Crystal  Symmetry  Case  Functional  WF [eV]
Nb5Si3N  P6_3/mcm, hexagonal  (11-22) facet  DFT (r2SCAN)  4.2